Simulation summary

[RPBE ΔSCF on r²SCAN+rVV10 geometries] bare RuAl (110) substrate, surface Ru atom (bonded to 6 Al and 4 Ru, and to O and Mo of the adsorbate; level with the adsorbate-free surface's top heavy atom) beside intact adsorbed MoO2Cl2, surface coverage 1.00 nm⁻² (remark: its lab check passed, but had no case like this; partly dissociated, with a bond stretched by over 18%; at best metastable, as a reacted form is lower): Ru 3d5/2 binding energy shift relative to the substrate peak = 0.52 eV